{"formula": "Si", "case": "pair made of aluminum at a substitutional site and aluminum at a substitutional site, charge -1, spin 1/2, about D3d symmetry, nucleus: Si with 3 Si at 2.34 to 2.35 Å and 1 Al at 2.40 Å, 2.4 Å from the atom with the most spin, mean of 6 alike", "xc": "DD-PBE0 on HSE06 geometries", "net spin on the atom (in its Voronoi cell) [electrons]": 0.027}